Calculated properties

According to hybrid DFT (HSE06), a Ti–vacancy defect pair ($\mathrm{Ti_{Hf}}$–$\mathrm{V_{Hf}}$) in polar orthorhombic HfO$_{2}$ in Pca2$_{1}$, No. 29 (remark: Ti_Hf–v_Hf(-6) may not be converged; Ti_Hf–v_Hf can rearrange into a lower defect) has a total magnetisation (charge state -6) of 2 Bohr magnetons.